{"compound": "Ti2N", "space_group": "P4_2/mnm", "system": "diffusion of interstitial Na", "method": "DFT-r2SCAN", "transition-state sodium magnetic moment [Bohr magnetons]": 0, "defect relaxation volume in the saddle-point configuration [Å^3]": 11.0, "minimum Na-Ti distance at the transition state [Å]": 2.27, "minimum Na-N distance at the transition state [Å]": 2.42}
{"compound": "V2AlC", "space_group": "P6_3/mmc", "system": "Na diffusing by the vacancy mechanism, on Al's site, paired with a vacancy of Al", "method": "DFT-r2SCAN", "Na magnetic moment in the lowest-energy configuration [Bohr magnetons]": 0, "ground-state relaxation volume [Å^3]": 5.9, "nearest sodium-vanadium separation in the lowest-energy state [Å]": 2.77, "nearest sodium-aluminum separation in the lowest-energy state [Å]": 2.89}